## elementary step AlH₂(CH₃)* → AlH(CH₃)* + H* at the Al/Ir-terminated (110) surface of IrAl
optB88-vdW//rev-vdW-DF2 results
remark: the same calculation in rev-vdW-DF2 missed its lab check; a bond is so stretched that an adsorbate may be little more than its pieces
activation barrier from the adsorbed reactant: 0.14 eV